Simulation summary

Crystal	Symmetry	System	Method	Result
K2AuI3Br2	P-1	-	r2SCAN meta-GGA	calculated band gap 0.43 eV
La2RuAgC	P4/mmm	-	HSE06 hybrid DFT	density of states within about 0.4 eV of the Fermi level 0.403 states/eV per atom
Y6NiSb2	P-62m	-	DFT (PBEsol)	spin polarisation near the Fermi level 0.33 %; largest spin moment on one atom 0.082 μB
Cu3AsSe4	I-42m	Ir substituting for Cu (site 2 of 2), 1 in 12	HSE06 hybrid DFT	substitution energy 2.06 eV